HSE06 hybrid DFT gives Li$_{Cu}^{0}$ in ordered K$_{0.5}$Li$_{0.5}$CuCl$_2$ (I222, #23) (32 atoms per supercell, pure elements as reference) a formation energy E$_f$ of -2.12 eV.
SevenNet-l3i5 (machine-learned potential) gives In$_{Mg}$ in AgPt$_9$Mg$_2$ (P4/mmm, #123) (1 out of 8) a substitutional energy of 0.77 eV.
r2SCAN meta-GGA gives SnNi (10-11) (P6/mmm, #191) (slab thickness = 5.2 Å) a mean distance to the closest neighbouring atom of 2.510 Å, an extent of the slab's atomic coordinates along the surface normal of 4.913 Å and a shortest interatomic distance of 2.460 Å.
r2SCAN meta-GGA predicts that Mo$_8$NbTa$_2$ (001) (C2/m, #12) (slab thickness = 20.5 Å) has a computed energy gap of 0.00 eV.